At the GLLB-SC level, Sn3SSe5 (R3) shows a hole conductivity effective mass (directional harmonic mean) of 0.711 m_0.

According to HSE06, orthorhombic Al₃InAsPSb₂ (No. 25) (remark: doubtful: it includes the strain energy of another functional's geometry) has an enthalpy of mixing ΔH_mix from the Pmm2 end members InAl₃As₂Sb₂ and InAl₃P₂Sb₂ of -0.970 meV per atom.

According to PBE0, the Ge_In defect in trigonal AlGaInP₃ (No. 156) (site fraction 1/4) has a calculated HOMO-LUMO energy gap ΔE_HL of 0.000 eV.

According to PBEsol, monoclinic Ti₆WTaC₈ (No. 10) has a ΔE_f of -0.81 eV per atom.